{"compound": "enargite-type Cu₃SbS₄", "system": "DFT structure at the r2SCAN level, a axis longest and c shortest", "method": "LAK", "remark": "its Fermi surface is small, so slight doping could change this greatly; it has a gap, or nearly one, in some functional, so may be no metal", "a-axis ρ₀λ figure of merit in the constant-mean-free-path approximation [×10⁻¹⁶ Ω m²]": 3680, "ρ₀λ product along b (constant mean free path approximation) [×10⁻¹⁶ Ω m²]": 4440, "product of bulk resistivity and electron mean free path for current along c, with constant mean free path [×10⁻¹⁶ Ω m²]": 5070, "ρ0λ from the directionally averaged conductivity in the constant-mean-free-path approximation [×10⁻¹⁶ Ω m²]": 4320}
{"compound": "bare α-Al2O3(0001)", "system": "surface O atom (bonded to 3 Al, and to Ti of the adsorbate; level with the adsorbate-free surface's top heavy atom; one of 3 alike) beside reacted TiI4 (split into I3Ti (on Al and O) and I (on Al)), coverage 0.73 per nm²", "method": "r2SCAN ΔSCF on r2SCAN+rVV10 geometries", "remark": "its lab check passed, but had no case like this; other products may be lower", "ΔBE_initial(O 1s) vs. substrate peak [eV]": 1.98}